Simulation summary

r2SCAN ΔSCF gives an O atom (neighbours Ga at 1.82 Å (which has 4 O), In at 2.05 Å (5 O), In at 2.25 Å (4 O); 3.21 Å from the defect) at an O vacancy holding one H (charge -1; as H on metal; the missing O was bonded to 2 In and 1 Ga; nearest metals In at 1.9 Å, Ga at 1.9 Å, In at 2.1 Å, Zn at 3.9 Å and Zn at 3.9 Å) in amorphous InGaZnO₄ with a low mass density of 5.53 g cm⁻³ (remark: not checked against measurements; a learned potential made the glass; metals trap two of the electrons, and in HSE06 such forms are almost never as stable as charge +1; without the cell's charged background, about 0.2 eV higher per unit of positive charge) a core-electron binding energy shift ΔCEBE of O 1s from the O mean in the defect-free film of -0.69 eV.